Computed values

crystal	symmetry	case	method	remark	result
(110) PtSc6N4 surface	I4/mmm, tetragonal	-	DFT (r2SCAN)	-	specific surface energy 1.17 J m⁻²
CaSnN2	Pca2_1, orthorhombic	-	r²SCAN+rVV10	-	rigidity modulus 40 GPa; elastic modulus 104 GPa
CsAu2Cd2	I4/mmm, tetragonal	-	r²SCAN, for the best-conducting or the mean polarisation	above a zero of ε1 at 1.38 eV that is too damped to count	lowest plasmon energy for the most conductive or the average polarisation 6.79 eV
B2 ScIr	Pm-3m, cubic	-	DFT (PBEsol)	-	ωp,min over all directions 3.76 eV; ωp (maximum over directions) 3.76 eV; Drude plasma frequency for E ∥ a 3.76 eV; ωp,b 3.76 eV; ωp (E ∥ c) 3.76 eV; Fermi velocity (RMS average) 6.50 10⁵ m/s
(10-10) Ni3Ge surface	P6_3/mmc, hexagonal	spin polarization neglected	DFT (r2SCAN)	-	specific surface energy 1.68 J m⁻²
KTe2	Imm2	-	DFT (r2SCAN)	-	photon-energy span of the optically clear window above the lowest-lying plasmon mode 0.00 eV; hyperbolic bandwidth 2.62 eV; chroma C* 1; L* 80; a* 0.00; b* value 1
(131) Sc3O4 surface	Cmmm, orthorhombic	-	DFT (r2SCAN)	-	specific surface energy 1.13 J m⁻²
(10-1) Cs6TlGaSb4 surface	Cm, monoclinic	-	DFT (r2SCAN)	-	specific surface energy 0.12 J m⁻²
D022 TaPt3	-	spin-orbit: if heavy	the bands' velocities (r²SCAN, with PBEsol's spin-orbit correction)	-	ωp (r2SCAN + SOC correction, if any) 4.37 eV
ZnGa2GeN4	Pmn2_1, orthorhombic	-	DFT (r2SCAN)	-	incompressibility 192 GPa
InSi2P	Pmm2, orthorhombic	-	r²SCAN+rVV10	-	incompressibility 81 GPa
HfZrCl8	C2, monoclinic	-	DFT (r2SCAN)	-	E_f -2.06 eV per atom
SrAlGeO3(BO3)	R-3, rhombohedral	-	hybrid DFT (HSE06)	-	calculated E_gap 5.70 eV
Ba2ZrTe2Se2	I4/mmm, tetragonal	-	r²SCAN+rVV10	-	volume 33.7 A^3/atom
Cs3VTe4	Pnma, orthorhombic	temperature: 300	r²SCAN+rVV10	-	LTC in the direction of easiest heat flow at 300 K from the phonon Boltzmann equation at the r2SCAN level 0.20 W/m·K; isotopically pure average lattice thermal conductivity at 300 K (r2SCAN, BTE) 0.19 W/m·K; 4ph scattering rate Γ_4ph normalised by the total rate for heat-carrying modes at 300 K (BTE with r2SCAN force constants) 25.0 %; MFP below which phonons contribute 50% of κ_lat at 300 K (r²SCAN, BTE) 2.2 nm; lattice thermal conductivity along the a axis at 300 K from the Boltzmann transport equation with r2SCAN 0.17 W/m·K; b-axis κl at T = 300 K obtained by solving the BTE with the r²SCAN functional 0.20 W/m·K
ThB4	P4/mbm, tetragonal	spin-orbit: if heavy	the Boltzmann equation for a metal (on r²SCAN's electron-phonon coupling, with PBEsol's spin-orbit correction)	-	phonon contribution to the electrical resistivity at 300 K at the r2SCAN level, with any spin-orbit coupling (SOC) correction included 10.17 μΩ cm; phonon-limited resistivity at 300 K along the most conductive direction (r2SCAN, with any spin-orbit correction) 6.55 μΩ cm; resistivity anisotropy ρ_max/ρ_min (r2SCAN, with any spin-orbit correction) 2.15; electron MFP at 300 K (r²SCAN, incl. SOC correction if any) 15.7 nm; Drude momentum relaxation time of electrons at 300 K in r2SCAN, with any spin-orbit coupling correction included 20.3 fs; ρ(300 K) for 8 nm × 8 nm wire (r2SCAN, SOC-corrected where applicable) 15.0 μΩ cm
Sc3B3N	C2/m, monoclinic	-	DFT (PBEsol)	-	rigidity modulus 157 GPa; elastic modulus 362 GPa
(100) Pd2Cu11Zn7 surface	Pmmm, orthorhombic	alternative termination	DFT (r2SCAN)	-	specific surface energy 1.32 J m⁻²
CoBO3	Ama2, orthorhombic	-	DFT (r2SCAN)	-	E_f -1.81 eV per atom
(010) Sc8O7N surface	Pmmm, orthorhombic	-	DFT (r2SCAN)	-	specific surface energy 1.20 J m⁻²
V2MoN3	P-62m, hexagonal	-	DFT (r2SCAN)	-	volume 9.0 A^3/atom
BeGeP2	Pna2_1, orthorhombic	-	DFT (r2SCAN)	-	lattice thermal conductivity along the a axis at 300 K from the Boltzmann transport equation with r2SCAN 52.62 W/m·K; b-axis κl at T = 300 K obtained by solving the BTE with the r²SCAN functional 52.72 W/m·K; κph ∥ c (300 K, BTE, r2SCAN) 52.32 W/m·K; MFP below which phonons contribute 50% of κ_lat at 300 K (r²SCAN, BTE) 473.3 nm; isotopically pure average lattice thermal conductivity at 300 K (r2SCAN, BTE) 62.53 W/m·K; 4ph scattering rate Γ_4ph normalised by the total rate for heat-carrying modes at 300 K (BTE with r2SCAN force constants) 4.9 %
Sr3Hg3Sb4	I-43d, cubic	temperature: 300	DFT (r2SCAN)	-	κph ∥ c (300 K, BTE, r2SCAN) 0.46 W/m·K
GeSb	C2/m, monoclinic	-	r²SCAN+rVV10	-	incompressibility 32 GPa